gaseous Co(vtms)(CO)(NO), name: carbonyl(nitrosyl)(vinyltrimethylsilane)cobalt by ωB97X-D3(BJ) -> q_Hirshfeld(Co) 0.09 e, Hirshfeld charge on the vinyltrimethylsilane ligand 0.02 e, charge on the carbonyl ligand from Hirshfeld population analysis 0.02 e, Hirshfeld charge on NO -0.14 e